Simulation summary

formula & symmetry & system & functional & remark & result \\
\hline
Ga3In3STe5 & - & neutral Te-on-S antisite defect in a sheet, 60-atom cell, from the pure elements & HSE06 hybrid DFT & - & formation energy E_f 0.25 eV \\
Mo2S8TiV & P3m1 & S-site Se (site 2 of 8), 1 in 24 & r2SCAN meta-GGA & doubtful: it includes the strain energy of another functional's geometry & substitution energy 0.42 eV \\
Ir5MoTi4 & P4/mmm & - & DFT (PBEsol) & - & atomic volume 14.6 Å^3/atom \\
AlGaIn6O8Pt & F-43m & - & r2SCAN meta-GGA & - & bulk modulus B_0 146 GPa \\
ZrRhSn & P-62c & Pb substituting for Sn, 1 in 12 & r2SCAN meta-GGA & - & substitution energy 0.82 eV \\
Ge2NiPdPt2 & P3m1 & Pt-site Au (next to 4 Ge, 3 Pd and 3 Pt), 1 in 12 & r2SCAN meta-GGA & - & density of electronic states g(E) within roughly 0.4 eV on either side of the Fermi level 0.330 states/eV per atom \\
Au2Pd6Pt & C2/m & (1 0 0) face, 12.5 Å film & HSE06 hybrid DFT & doubtful: it includes the strain energy of another functional's geometry & E_surf 1.44 J/m² \\
AuCaLaZn & F-43m & Au-site Ni, 1 in 8 & r2SCAN meta-GGA & - & substitution energy 1.72 eV \\